DFT results

| Crystal | Symmetry | Method | Lattice parameter a [Å] | Lattice parameter b [Å] | Cell length c [Å] |
|---|---|---|---|---|---|
| monoclinic CaMgZn4As4 | P2/m, #10 | DFT (PBEsol) | 6.803 | 4.081 | 7.045 |
| monoclinic Hf2Zr3NbN6 | P2/m, #10 | DFT (PBEsol) | 5.525 | 3.190 | 7.785 |